Computed values

layer of (100)-oriented o-Hf0.5Zr0.5O2 with an amorphous SiO2 underlayer, O atom (bonded to 1 Si at 1.59 Å and 1 Hf at 2.03 Å with an angle of 119°; 2.6 Å from the defect's centre; 1.1 Å into the amorphous SiO2 from the interface) at an O vacancy with added N (charge +1; 0.6 Å into the orthorhombic Hf0.5Zr0.5O2 from the interface) in a stack
functional: HSE
remark: one small model of the interface; the alloy is an ordered stand-in; includes a wider rearrangement of the stack
q_IAO(O) in the ground state: -0.86 e

HfO2 layer on the (001) surface of silicon, O atom (bonded to 1 Si at 1.61 Å and 1 Hf at 1.98 Å with an angle of 155°; 3.2 Å from the defect's centre; 0.9 Å into the amorphous HfO2 from the interface) at a Si dangling bond (backed by three Si) (charge 0; spin moment 1 μB; 0.7 Å into the Si from the interface) in a stack
functional: HSE
remark: one small model of the interface
q_IAO(O) in the ground state: -0.84 e